First-principles data

SCAN run on O2SW [#123] (remark: doubtful: it includes the strain energy of another functional's geometry) finished: energy of mixing from WO3 and WS3 in the Pm-3m structure = -0.833 meV/atom